Calculated properties

r2SCAN+rVV10 gives NbK3Te2S2 (No. 42) an energy separation between the two highest valence bands of 0.33 eV. r2SCAN+rVV10 gives elpasolite caesium silver bismuth chloride an energy separation between the two highest valence bands of 0.66 eV. r2SCAN gives monostrontium ruthenate (No. 12) an energy separation between the two highest valence bands of 0.37 eV. r2SCAN+rVV10 gives YLaCs2Se4 (No. 164) an energy separation between the two highest valence bands of 0.00 eV. r2SCAN+rVV10 gives GaYK2Br6 (No. 146) an energy separation between the two highest valence bands of 1.21 eV. r2SCAN+rVV10 predicts that RbK5Cl6 (C2/m) has an energy separation between the two highest valence bands of 0.00 eV. r2SCAN gives Ba2AgCuS2F2 (P-4m2) an energy separation between the two highest valence bands of 0.00 eV. r2SCAN+rVV10 gives Cs2BaThS4 (P2/m) an energy separation between the two highest valence bands of 0.07 eV. r2SCAN predicts that Mg5TiO4(BO3)2 (Pmc21) has an energy separation between the two highest valence bands of 0.00 eV. r2SCAN predicts that Mg3Si2As4 (C2/c) has an energy separation between the two highest valence bands of 0.18 eV. r2SCAN+rVV10 gives C15H11ClO4 (No. 4) an energy separation between the two highest valence bands of 0.09 eV. r2SCAN gives Ba4NaB10O18BrF2 (No. 14) an energy separation between the two highest valence bands of 0.00 eV. r2SCAN gives VLiOF4 (No. 14) an energy separation between the two highest valence bands of 0.00 eV. r2SCAN+rVV10 predicts that ZnCa2SbAs (No. 11) has an energy separation between the two highest valence bands of 0.60 eV. r2SCAN gives Ca4AcO10B3 (No. 8) an energy separation between the two highest valence bands of 0.29 eV. r2SCAN predicts that KLa5V2O13 (C2/m) has an energy separation between the two highest valence bands of 0.02 eV. r2SCAN+rVV10 predicts that C18H24N6O6S2 (No. 2) has an energy separation between the two highest valence bands of 0.45 eV. r2SCAN+rVV10 predicts that GaScCs2S4 (No. 70) has an energy separation between the two highest valence bands of 0.00 eV. r2SCAN predicts that PbAgSF (No. 129) has an energy separation between the two highest valence bands of 0.53 eV. r2SCAN+rVV10 predicts that CdHgRb2Br6 (No. 12) has an energy separation between the two highest valence bands of 0.15 eV. r2SCAN+rVV10 predicts that orthorhombic perchloroethane has an energy separation between the two highest valence bands of 0.00 eV. r2SCAN gives CaY2HfO6 (R3) an energy separation between the two highest valence bands of 0.01 eV. r2SCAN gives Sc2KF7 (No. 65) an energy separation between the two highest valence bands of 0.00 eV. r2SCAN+rVV10 gives C30H36B2O4 (No. 2) an energy separation between the two highest valence bands of 0.08 eV.